First-principles data

FeSbSe(010) [P21/c, #14], 12.1 Å slab | SCAN+rVV10 | ionisation energy: 4.78 eV
GaInSb2(110) [I-42d, #122], 8.9 Å slab | MS-PBEl | ionisation energy: 4.53 eV